First-principles data

formula & space group & functional & result & expt. \\
\hline
Sr2Gd2O5 & P4/mmm & r2SCAN & magnetic moment per atom 0.00 Bohr magnetons per atom & - \\
chalcopyrite MgSnSb2 & - & HSE06 & theoretical smallest direct gap 1.03 eV & - \\
FeCrTe5 & Pnnm & r2SCAN+rVV10 & theoretical band gap 0.17 eV & - \\
Ga2AlAs3 & #9 & r2SCAN & formation energy per atom -0.51 eV/atom & - \\
MnFe6In3GaTiO18 & #143 & r2SCAN+U & net moment per magnetic atom from an unconstrained noncollinear calculation 0.71 μB & - \\
Sc3RhB2 & #8 & r2SCAN & mass per unit volume 4.81 g/cm3; E_hull (compound itself excluded from the hull) 60 meV/atom; cohesive energy 5.74 eV/atom; N(E_F) 0.60 per eV per atom & - \\
Ti3W2B4C3 & #187 & r2SCAN & V/N 9.4 Å3/atom & - \\
Co2Pd & P-3m1 & r2SCAN & maximum on-site magnetic moment 2.03 μB; μ_0M_s 1.27 T; modulus of the electron spin polarization P(E_F) 66 %; E(lowest non-FM order) − E(FM) 41 meV per magnetic atom & - \\
Sc2Ag3 & #139 & r2SCAN & formation energy per atom -0.26 eV/atom & - \\
rhombohedral Sb2Se3 & R-3m & r2SCAN & ion-clamped dielectric constant (r²SCAN) 22.94 & Sb2Se3 (Pnma): electronic permittivity = 13.7 (in the basal plane) \\
NiN2O2F4 & #58 & HSE06 & theoretical band gap 2.53 eV & - \\
Ti3GaN & #221 & r2SCAN & magnetic moment per atom 0.00 Bohr magnetons per atom & - \\